Relaxed structures from a DFT study of a C vacancy near the interface of SiO2 on 4H-SiC(1-100)

They can include metastable forms and reference structures, such as a clean host or a free molecule. Learned potentials proposed many of the starting structures, and made any amorphous part.

A periodic cell (C79H4O69Si112), relaxed in r2SCAN:
264
Lattice="12.3112 0 0 0 10.0772 0 -0.1149 0.7693 25.09" pbc="T T T"
Si 7.628 5.105 0.14
C 7.75 6.998 0.107
Si 4.537 5.277 0.17
C 1.492 7.192 0.239
C 4.616 7.197 0.157
H 3.044 10.034 0.183
Si 10.76 5.084 0.304
Si 1.484 5.296 0.311
C 10.758 6.974 0.282
C 6.083 4.565 1.041
Si 6.202 7.759 1.031
Si 9.219 7.814 0.952
Si 6.114 2.683 1.145
Si 3.033 2.777 1.12
C 9.16 4.46 1.057
Si 3.062 7.766 1.129
Si 9.189 2.591 1.238
Si 12.294 2.647 1.17
C -0.003 4.531 1.169
C 3.041 4.675 1.182
Si 12.252 7.753 1.158
C 3.053 9.635 1.206
C 6.314 9.647 1.182
C 12.114 9.635 1.216
Si 4.641 0.201 2.03
C 1.529 2.082 2.029
C 4.565 2.095 1.999
Si 1.468 0.193 2.052
C 7.628 2.121 2.121
C 10.761 2.118 2.12
Si 7.813 0.257 2.206
Si 10.596 0.254 2.216
Si 9.186 5.231 2.845
C 6.161 7.121 2.837
C 9.212 7.188 2.82
Si 6.121 5.224 2.863
Si 12.283 5.211 2.938
Si 3.051 5.256 2.944
C 3.059 7.146 2.917
C 12.282 7.111 2.924
Si 1.515 2.715 3.816
Si 4.581 2.716 3.797
C 1.513 4.605 3.835
C 4.595 4.607 3.798
C 7.664 4.628 3.789
C 10.719 4.626 3.805
Si 10.74 7.75 3.806
Si 1.511 7.753 3.815
Si 4.615 7.757 3.775
Si 7.682 7.751 3.781
C 1.496 9.642 3.827
C 4.612 9.647 3.808
Si 7.66 2.741 3.858
Si 10.744 2.739 3.861
C 7.68 9.63 3.91
C 10.74 9.63 3.921
Si 3.054 0.192 4.695
Si 6.13 0.201 4.728
Si 12.287 0.2 4.745
C 3.05 2.089 4.697
C 6.118 2.097 4.705
C 9.206 2.095 4.74
C 12.287 2.1 4.724
Si 9.21 0.193 4.792
Si 1.507 5.236 5.612
Si 4.596 5.236 5.578
Si 7.67 5.247 5.579
Si 10.733 5.246 5.591
C 1.511 7.13 5.6
C 4.606 7.133 5.565
C 7.682 7.134 5.572
C 10.739 7.132 5.592
Si -0.031 2.721 6.495
Si 3.046 2.715 6.472
Si 6.126 2.718 6.471
Si 9.212 2.721 6.51
C 3.056 4.606 6.49
C 6.129 4.606 6.461
C 9.207 4.609 6.485
C 12.267 4.611 6.495
Si 3.062 7.751 6.476
Si 6.142 7.757 6.466
Si 9.211 7.757 6.493
Si 12.278 7.755 6.496
C -0.024 9.643 6.516
C 3.051 9.641 6.479
C 6.132 9.644 6.497
C 9.216 9.644 6.545
C 4.589 2.089 7.335
C 1.502 2.091 7.365
C 7.664 2.092 7.368
C 10.755 2.101 7.41
Si 1.513 10.272 7.385
Si 4.59 10.269 7.364
Si 7.67 10.275 7.394
Si 10.758 10.278 7.418
Si 6.127 5.235 8.234
C 6.15 7.127 8.24
Si 3.057 5.232 8.28
Si 9.21 5.239 8.268
Si 12.262 5.237 8.282
C -0.038 7.13 8.285
C 3.064 7.127 8.266
C 9.213 7.131 8.271
Si 1.491 2.707 9.136
Si 4.594 2.714 9.089
Si 7.664 2.717 9.135
C 7.657 4.605 9.104
Si 4.625 7.741 9.141
C 4.596 9.625 9.131
Si 10.754 2.724 9.198
C 1.492 4.598 9.151
C 4.611 4.603 9.168
C 10.729 4.615 9.216
Si 1.515 7.752 9.154
Si 7.677 7.757 9.156
Si 10.733 7.758 9.189
C 1.506 9.639 9.165
C 7.679 9.642 9.163
C 10.761 9.647 9.193
C 3.055 2.056 9.924
C 6.109 2.079 9.971
C 9.198 2.088 10.033
Si 3.063 10.235 10.02
Si 6.128 10.272 10.009
C -0.011 2.107 10.118
Si -0.019 10.279 10.097
Si 9.218 10.282 10.062
Si 1.486 5.243 10.921
Si 7.649 5.242 10.852
C 1.52 7.134 10.935
C 4.666 7.12 10.929
C 7.682 7.141 10.941
Si 4.65 5.227 10.984
Si 10.721 5.266 11.025
C 10.714 7.158 10.998
Si 3.038 2.706 11.622
Si 6.067 2.682 11.725
C 3.036 4.595 11.75
Si 9.211 2.692 11.807
C 9.123 4.569 11.783
Si 3.112 7.704 11.779
Si -0.028 7.77 11.817
Si 6.174 7.807 11.835
C 3.076 9.575 11.804
C 6.137 9.681 11.776
Si -0.013 2.762 11.936
C 6.208 4.556 11.865
C -0.042 4.656 11.931
Si 9.178 7.823 11.881
C -0.017 9.633 11.894
C 9.222 9.7 11.851
C 4.515 2.095 12.604
C 7.604 2.12 12.643
C 1.612 2.056 12.658
C 10.736 2.094 12.727
Si 1.569 10.228 12.699
Si 4.592 10.281 12.667
Si 7.649 10.33 12.688
Si 10.763 10.298 12.803
O 8.698 4.948 13.157
O 3.286 6.932 13.234
O 12.239 7.109 13.32
Si 7.155 4.453 13.531
Si 2.992 5.341 13.458
O 6.382 7.489 13.462
O 8.976 7.561 13.512
Si 0.083 5.509 13.618
H 10.668 2.485 13.752
O 7.307 2.84 13.896
O 2.119 2.53 13.959
Si 3.763 2.779 14.137
H 4.625 9.824 14.071
O 1.565 5.255 14.201
O 1.723 9.725 14.231
O 7.609 9.712 14.201
O 4.005 4.407 14.334
Si 7.655 8.081 14.34
O 10.824 9.833 14.375
O 11.38 5.075 14.796
O 6.651 5.125 14.876
O 4.189 2.076 15.502
O 2.794 7.742 15.74
Si 1.759 8.998 15.67
O 7.648 7.784 15.929
Si 11.185 9.399 15.9
O 0.236 8.512 15.963
Si 11.326 4.666 16.361
Si 6.103 5.16 16.392
O 11.015 3.078 16.451
O 5.073 6.412 16.455
O 9.955 8.645 16.592
O 11.502 0.595 16.827
Si 3.986 7.528 16.832
O 2.273 10.094 16.762
Si 4.188 2.838 16.932
O 5.478 3.782 16.964
O 2.949 3.864 17.107
O 0.437 4.921 17.133
O 10.108 5.437 17.07
O 4.62 9.029 17.101
Si 8.507 8.323 17.234
O 7.405 5.265 17.294
Si 11.694 2.023 17.476
O 0.936 2.413 17.704
Si 3.581 10.148 17.733
Si 1.519 3.921 17.839
O 4.162 1.572 17.949
O 7.771 9.611 17.942
Si 8.798 5.516 18.017
O 3.251 7.099 18.217
O 8.685 7.126 18.351
O 11.04 2.151 18.941
O 8.907 4.339 19.145
O 3.179 9.585 19.201
O 1.775 4.326 19.38
Si 8.024 10.177 19.474
Si 3.34 8.005 19.56
O 9.607 9.787 19.582
O 7.885 1.757 19.742
O 4.823 7.769 20.143
Si 8.546 3.211 20.29
O 11.724 8.154 20.309
Si 11.268 2.15 20.546
O 2.106 7.574 20.482
O 7.033 9.287 20.456
Si 10.681 9.352 20.707
Si 1.186 4.335 20.885
O 0.177 3.08 21.045
O 11.525 10.702 21.047
O 9.878 2.762 21.103
O 0.383 5.74 21.087
Si 0.623 7.346 21.069
Si 6.112 8.061 21.068
O 6.902 6.649 21.248
O 7.716 4.122 21.381
O 2.431 4.139 21.941
O 9.667 8.885 21.87
Si 7.768 5.579 22.12
O 9.239 6.31 22.263
O 5.494 8.39 22.52
O 0.625 7.948 22.556
Si 9.381 7.775 22.975
O 2.944 8.973 23.114
Si 2.743 4.51 23.485
Si 4.477 8.941 23.624
O 4.097 5.418 23.749
O 7.312 5.369 23.677
Si 1.417 8.809 23.651
O 7.62 0.742 23.785
O 10.521 0.735 23.834
O 7.976 8.097 23.783
O 0.805 10.329 23.751
O 4.944 10.505 23.82
O 1.463 5.432 23.899
O 10.672 7.989 23.941
H 10.734 5.391 23.999
Si 11.949 1.022 24.58
Si 6.22 1.09 24.566
O 2.855 3.262 24.562
Si 9.063 10.829 24.58
O 12.157 2.647 24.78
O 6.04 2.705 24.759
O 9.061 2.364 25.027

A periodic cell (C79H4O69Si112), relaxed in r2SCAN:
264
Lattice="12.3112 0 0 0 10.0772 0 -0.1149 0.7693 25.09" pbc="T T T"
Si 7.637 5.187 0.216
Si 4.514 5.318 0.166
C 1.527 7.168 0.233
C 4.636 7.228 0.153
H 3.016 10.027 0.175
Si 10.768 5.023 0.338
Si 1.473 5.276 0.32
C 7.853 7.131 0.263
C 10.825 6.883 0.365
C 6.044 4.637 1.044
Si 8.912 2.611 1.069
Si 2.963 2.779 1.125
Si 5.951 2.768 1.127
Si 3.076 7.764 1.132
Si 6.212 7.809 1.071
C 0 4.514 1.225
C 9.172 4.468 1.168
C 3.024 4.676 1.185
Si 0.009 7.676 1.181
C 3.028 9.629 1.2
C 12.194 9.552 1.196
C 6.202 9.695 1.155
C 9.298 0.74 1.256
Si 9.396 7.65 1.316
Si 12.235 2.661 1.393
Si 4.583 0.217 2.017
C 4.466 2.11 2.003
Si 10.506 9.691 1.966
Si 1.462 0.16 2.053
Si 7.638 0.386 2.092
C 1.515 2.05 2.077
C 7.394 2.243 2.082
Si 6.108 5.234 2.879
C 3.066 7.132 2.92
C 6.158 7.132 2.86
Si 9.19 5.144 2.954
Si 3.049 5.244 2.952
Si 12.296 5.198 2.975
C 9.221 7.001 3.034
C -0.01 7.081 2.964
Si 10.843 2.696 3.716
Si 1.539 2.684 3.849
Si 4.565 2.709 3.8
Si 7.615 2.746 3.821
C 4.589 4.6 3.809
C 7.631 4.604 3.825
C 10.755 4.569 3.831
Si 1.526 7.73 3.834
Si 7.679 7.733 3.804
Si 4.612 7.755 3.785
C 1.5 9.611 3.823
C 4.597 9.643 3.796
C 7.684 9.639 3.796
C 10.713 9.562 3.833
C 1.525 4.578 3.856
Si 10.755 7.669 3.885
C 9.233 2.075 4.601
Si 3.05 0.175 4.699
Si 6.132 0.185 4.694
Si 9.21 0.176 4.693
Si 12.267 0.154 4.691
C -0.01 2.049 4.71
C 3.06 2.069 4.721
C 6.107 2.075 4.698
Si 1.517 5.212 5.627
Si 4.594 5.224 5.587
Si 7.661 5.237 5.592
Si 10.749 5.197 5.609
C 1.522 7.106 5.617
C 4.605 7.122 5.574
C 7.671 7.13 5.593
C 10.763 7.084 5.646
Si 9.23 2.697 6.434
Si -0.03 2.688 6.479
Si 3.052 2.697 6.485
Si 6.126 2.701 6.459
C -0.031 4.576 6.504
C 3.062 4.587 6.504
C 6.124 4.591 6.469
C 9.207 4.584 6.474
Si -0.019 7.729 6.514
Si 3.067 7.733 6.487
Si 6.138 7.744 6.475
Si 9.214 7.741 6.491
C 3.051 9.621 6.477
C 6.137 9.629 6.469
C 9.217 9.633 6.481
C 12.279 9.616 6.482
C 4.596 2.072 7.336
C 7.682 2.075 7.322
C 1.501 2.068 7.36
C 10.75 2.079 7.378
Si 1.506 10.252 7.367
Si 4.595 10.255 7.35
Si 7.679 10.259 7.356
Si 10.752 10.257 7.382
Si 6.125 5.221 8.237
C 6.147 7.113 8.246
Si 3.06 5.217 8.289
Si 9.213 5.22 8.258
Si 12.27 5.215 8.286
C -0.028 7.109 8.297
C 3.068 7.111 8.275
C 9.214 7.116 8.267
Si 1.491 2.69 9.129
Si 4.6 2.7 9.085
Si 7.676 2.702 9.104
C 7.661 4.59 9.094
Si 4.627 7.727 9.146
C 4.601 9.611 9.119
C 7.685 9.63 9.135
Si 10.752 2.707 9.174
C 1.495 4.58 9.156
C 4.614 4.589 9.174
C 10.731 4.598 9.208
Si 1.52 7.736 9.16
Si 7.679 7.744 9.151
Si 10.735 7.742 9.184
C 1.504 9.622 9.152
C 10.759 9.631 9.167
C 3.057 2.042 9.916
C 6.122 2.066 9.952
C 9.201 2.074 10.014
Si 3.064 10.222 10.007
Si 6.135 10.259 9.99
Si 9.221 10.268 10.041
C -0.015 2.092 10.104
Si -0.022 10.265 10.08
Si 7.652 5.23 10.843
Si 1.488 5.23 10.923
C 1.523 7.121 10.938
C 4.668 7.11 10.935
C 7.684 7.13 10.938
Si 4.652 5.216 10.987
Si 10.722 5.253 11.018
C 10.715 7.146 10.995
Si 3.04 2.695 11.613
Si 6.075 2.673 11.709
Si 9.213 2.682 11.788
C 3.037 4.584 11.751
C 9.125 4.558 11.773
Si 3.114 7.693 11.781
Si -0.027 7.76 11.812
Si 6.178 7.798 11.834
C 3.077 9.564 11.794
C 6.142 9.672 11.759
C 9.224 9.69 11.835
Si -0.014 2.75 11.925
C 6.212 4.546 11.858
C -0.044 4.646 11.931
Si 9.178 7.813 11.879
C -0.018 9.623 11.881
C 1.614 2.045 12.647
C 4.521 2.087 12.59
C 7.609 2.113 12.628
C 10.736 2.084 12.713
Si 1.57 10.218 12.687
Si 4.596 10.273 12.651
Si 7.652 10.325 12.67
Si 10.763 10.289 12.791
O 8.703 4.941 13.146
O 3.284 6.922 13.238
O 12.242 7.104 13.317
Si 7.16 4.445 13.525
Si 2.99 5.331 13.457
O 6.385 7.495 13.465
O 8.974 7.562 13.514
Si 0.079 5.505 13.619
H 10.663 2.478 13.737
O 2.126 2.518 13.948
O 7.316 2.831 13.883
Si 3.77 2.77 14.126
H 4.63 9.816 14.056
O 1.561 5.242 14.2
O 1.72 9.714 14.22
O 7.612 9.723 14.188
O 4.007 4.399 14.33
Si 7.655 8.093 14.342
O 10.819 9.831 14.367
O 11.373 5.097 14.804
O 6.657 5.12 14.869
O 4.2 2.075 15.494
O 2.782 7.743 15.747
Si 1.753 9.004 15.668
O 7.644 7.827 15.939
Si 11.181 9.423 15.899
O 0.228 8.529 15.969
Si 11.322 4.697 16.371
Si 6.106 5.168 16.386
O 5.067 6.415 16.45
O 11.006 3.111 16.462
O 9.946 8.692 16.611
O 11.51 0.631 16.805
Si 3.98 7.531 16.833
O 2.276 10.107 16.75
Si 4.192 2.844 16.921
O 5.481 3.791 16.961
O 2.946 3.863 17.093
O 0.442 4.946 17.13
O 10.113 5.47 17.098
O 4.619 9.031 17.093
Si 8.496 8.372 17.25
O 7.409 5.286 17.286
Si 11.684 2.05 17.48
O 0.921 2.442 17.732
Si 3.584 10.157 17.722
Si 1.524 3.946 17.836
O 4.17 1.579 17.94
Si 8.789 5.555 18.028
O 7.773 9.663 17.973
O 3.247 7.108 18.223
O 8.666 7.165 18.356
O 11.009 2.162 18.939
O 8.886 4.396 19.178
O 3.184 9.602 19.193
O 1.796 4.373 19.37
Si 8.011 10.235 19.51
Si 3.338 8.023 19.561
O 9.582 9.816 19.645
O 7.881 1.819 19.796
O 4.829 7.782 20.13
Si 8.549 3.281 20.341
O 11.7 8.193 20.349
Si 11.268 2.187 20.539
O 2.098 7.625 20.495
O 7.002 9.353 20.482
Si 10.674 9.402 20.76
Si 1.194 4.375 20.869
O 0.182 3.121 21.011
O 11.538 0.672 21.056
O 9.893 2.809 21.123
O 0.387 5.775 21.077
Si 0.614 7.383 21.083
Si 6.107 8.095 21.068
O 6.955 6.72 21.25
O 7.78 4.217 21.464
O 2.424 4.163 21.938
O 9.696 9.003 21.976
Si 7.802 5.687 22.189
O 9.246 6.454 22.4
O 5.457 8.365 22.518
O 0.611 7.962 22.582
Si 9.384 7.927 23.107
O 2.916 9.046 23.145
Si 2.71 4.516 23.491
Si 4.465 8.969 23.618
O 7.274 5.555 23.732
Si 1.386 8.85 23.668
O 0.711 10.363 23.732
O 4.973 10.528 23.73
O 4.059 5.429 23.759
O 7.648 0.963 23.886
O 10.424 0.968 23.868
O 1.416 5.417 23.905
H 10.72 5.325 24.034
O 8.014 8.275 23.953
O 10.658 8.141 24.09
Si 9.043 1.56 24.489
O 8.865 3.194 24.489
Si 11.887 1.039 24.634
Si 6.158 1.165 24.559
O 2.788 3.261 24.565
O 5.883 2.768 24.748
O 11.968 2.655 25.015

A periodic cell (C79H4O69Si112), relaxed in r2SCAN:
264
Lattice="12.3112 0 0 0 10.0772 0 -0.1149 0.7693 25.09" pbc="T T T"
C 4.619 7.214 0.141
Si 7.66 5.244 0.232
Si 4.528 5.3 0.166
H 3.007 10.023 0.183
Si 1.474 5.252 0.323
C 1.508 7.143 0.254
C 7.856 7.204 0.271
Si 10.76 5.117 0.361
C 10.81 6.993 0.394
Si 6.06 2.748 1.134
Si 3.007 2.774 1.118
C 6.079 4.631 1.051
Si 3.068 7.754 1.133
Si 6.184 7.82 1.05
C 6.116 9.695 1.114
Si 12.246 2.568 1.154
Si 9.143 2.732 1.217
C 12.29 4.471 1.184
C 9.167 4.57 1.161
C 3.036 4.666 1.184
Si 0.018 7.704 1.22
C 3.032 9.621 1.205
C 12.261 9.569 1.25
Si 9.397 7.81 1.334
Si 7.682 0.303 1.876
Si 4.577 0.216 2.019
C 10.66 1.954 2.042
C 1.505 2.058 2.024
C 4.531 2.116 2.006
Si 1.5 0.169 2.065
C 7.583 2.171 2.063
Si 10.694 10.029 2.126
C 6.165 7.136 2.846
Si 3.052 5.238 2.949
Si 6.116 5.236 2.879
Si 9.196 5.193 2.947
C 3.069 7.126 2.922
Si 12.288 5.152 2.959
C -0.009 7.055 2.974
C 9.246 7.062 3.017
C 7.725 9.643 3.713
Si 10.723 2.637 3.818
Si 1.51 2.683 3.813
Si 4.568 2.71 3.799
Si 7.637 2.717 3.831
C 10.736 4.535 3.822
C 1.522 4.57 3.846
C 4.594 4.601 3.808
C 7.645 4.599 3.813
Si 1.531 7.722 3.84
Si 7.689 7.747 3.79
Si 4.618 7.752 3.781
C 1.517 9.611 3.839
C 4.607 9.64 3.794
Si 10.775 7.686 3.896
C 10.761 9.569 3.916
Si 6.159 0.188 4.649
Si -0.01 0.158 4.74
Si 3.063 0.172 4.704
Si 9.209 0.164 4.716
C 3.044 2.068 4.699
C 6.11 2.077 4.687
C 9.186 2.06 4.716
C 12.278 2.051 4.703
Si 1.515 5.205 5.621
Si 4.597 5.222 5.585
Si 7.665 5.23 5.587
Si 10.747 5.186 5.608
C 1.526 7.1 5.621
C 4.61 7.119 5.571
C 7.678 7.127 5.581
C 10.766 7.075 5.649
C 6.156 9.629 6.443
Si 3.047 2.693 6.472
Si 6.129 2.696 6.458
Si 9.208 2.691 6.49
Si 12.279 2.685 6.482
C 3.062 4.583 6.499
C 6.128 4.587 6.466
C 9.205 4.58 6.486
C 12.28 4.571 6.505
Si -0.014 7.72 6.523
Si 3.073 7.73 6.488
Si 6.147 7.742 6.467
Si 9.216 7.729 6.496
C -0.016 9.61 6.514
C 3.061 9.618 6.482
C 9.215 9.617 6.495
C 4.595 2.069 7.327
Si 4.609 10.251 7.34
C 1.502 2.064 7.359
C 7.666 2.069 7.356
C 10.752 2.073 7.396
Si 1.52 10.247 7.383
Si 7.68 10.252 7.365
Si 10.756 10.251 7.394
Si 6.129 5.217 8.235
C 6.154 7.111 8.241
Si 3.062 5.212 8.286
Si 9.214 5.216 8.267
Si 12.271 5.209 8.289
C -0.025 7.102 8.305
C 3.073 7.106 8.276
C 9.217 7.11 8.274
Si 1.494 2.686 9.13
Si 4.601 2.695 9.082
Si 7.669 2.698 9.124
C 7.661 4.586 9.102
Si 4.633 7.723 9.144
C 4.611 9.608 9.114
C 7.687 9.624 9.143
Si 10.757 2.701 9.188
C 1.498 4.575 9.156
C 4.616 4.585 9.171
C 10.734 4.593 9.216
Si 1.526 7.731 9.164
Si 7.682 7.739 9.156
Si 10.738 7.736 9.191
C 1.513 9.617 9.163
C 10.762 9.626 9.177
C 3.06 2.037 9.916
C 6.116 2.062 9.963
C 9.201 2.07 10.025
Si 3.073 10.217 10.008
Si 6.138 10.255 9.995
Si 9.222 10.263 10.049
C -0.009 2.087 10.112
Si -0.016 10.26 10.086
Si 7.653 5.227 10.85
Si 1.491 5.225 10.925
C 1.528 7.116 10.941
C 4.673 7.106 10.934
C 7.687 7.125 10.944
Si 4.655 5.212 10.985
Si 10.725 5.248 11.025
C 10.718 7.141 11.003
Si 3.044 2.69 11.614
Si 6.075 2.669 11.716
Si 9.216 2.678 11.798
C 3.042 4.579 11.75
C 9.128 4.554 11.78
Si 3.12 7.688 11.783
Si -0.021 7.756 11.816
Si 6.181 7.794 11.839
C 3.084 9.559 11.796
C 6.146 9.668 11.764
C 9.226 9.685 11.841
Si -0.008 2.746 11.933
C 6.213 4.542 11.863
C -0.039 4.641 11.936
Si 9.181 7.808 11.886
C -0.013 9.618 11.885
C 4.524 2.081 12.592
C 7.61 2.111 12.635
C 1.62 2.04 12.653
C 10.741 2.079 12.721
Si 1.575 10.213 12.688
Si 4.6 10.268 12.655
Si 7.655 10.323 12.676
Si 10.767 10.283 12.794
O 8.704 4.938 13.152
O 3.291 6.917 13.239
O -0.059 7.101 13.321
Si 7.16 4.443 13.529
Si 2.997 5.325 13.458
O 6.387 7.493 13.471
O 8.976 7.559 13.521
Si 0.087 5.503 13.623
H 10.671 2.47 13.746
O 7.314 2.829 13.89
O 2.134 2.509 13.955
Si 3.778 2.764 14.126
H 4.634 9.812 14.061
O 1.569 5.235 14.202
O 1.723 9.704 14.219
O 7.614 9.721 14.194
O 4.016 4.393 14.327
Si 7.657 8.092 14.348
O 10.822 9.818 14.367
O 11.381 5.101 14.81
O 6.657 5.121 14.872
O 4.228 2.069 15.488
Si 1.757 8.998 15.669
O 2.788 7.739 15.751
O 7.647 7.831 15.947
Si 11.185 9.417 15.899
O 0.232 8.522 15.973
Si 11.331 4.701 16.377
Si 6.113 5.168 16.391
O 11.011 3.115 16.461
O 5.076 6.416 16.458
O 9.951 8.693 16.62
O 2.28 10.107 16.744
O 11.519 0.633 16.791
Si 3.987 7.531 16.837
Si 4.203 2.841 16.913
O 5.489 3.793 16.971
O 2.949 3.855 17.051
O 0.451 4.944 17.138
O 10.125 5.477 17.105
O 4.622 9.033 17.097
O 7.422 5.285 17.283
Si 8.499 8.377 17.257
Si 11.691 2.049 17.471
O 0.929 2.437 17.722
Si 3.584 10.159 17.719
Si 1.541 3.936 17.821
O 4.169 1.582 17.938
Si 8.798 5.56 18.031
O 7.779 9.671 17.982
O 3.255 7.109 18.227
O 8.668 7.168 18.362
O 11.014 2.152 18.929
O 8.893 4.402 19.181
O 3.177 9.606 19.19
O 1.857 4.345 19.351
Si 8.021 10.241 19.521
Si 3.333 8.03 19.562
O 9.588 9.807 19.649
O 7.903 1.826 19.816
O 4.821 7.8 20.145
Si 8.571 3.293 20.354
O 11.702 8.192 20.357
Si 11.289 2.193 20.525
O 2.089 7.628 20.486
O 7.008 9.36 20.491
Si 1.232 4.353 20.841
Si 10.687 9.411 20.762
O 0.229 3.096 20.978
O 0.39 5.737 21.003
O 11.546 0.682 21.057
O 9.928 2.835 21.118
Si 0.608 7.343 21.061
Si 6.096 8.116 21.082
O 6.926 6.731 21.277
O 7.81 4.24 21.478
O 2.45 4.166 21.928
O 9.728 9.058 22.005
Si 7.817 5.717 22.19
O 9.25 6.51 22.359
O 5.444 8.416 22.527
O 0.6 7.817 22.59
Si 9.408 7.959 23.11
O 2.85 8.996 23.14
Si 2.739 4.506 23.484
Si 4.401 8.967 23.61
O 7.335 5.579 23.749
Si 1.324 8.755 23.665
O 0.544 10.209 23.686
O 4.82 10.557 23.717
O 7.496 0.975 23.771
O 4.084 5.426 23.753
O 1.44 5.395 23.907
H 10.669 5.463 24.041
O 8.045 8.328 23.959
O 10.697 8.115 24.082
O 10.227 0.76 24.304
Si 6.036 1.171 24.515
O 2.844 3.255 24.558
Si 11.84 0.947 24.658
Si 8.761 1.362 24.736
O 5.877 2.784 24.742
O 8.971 2.987 24.746
O 12.131 2.565 24.765
